First-principles data

We ran SevenNet-l3i5 (machine-learned potential) on HZO (space group Pc) and found that its energy of mixing ΔE_mix (reference states: HfO2 and ZrO2, both in space group Pca21) is 1.548 meV atom⁻¹.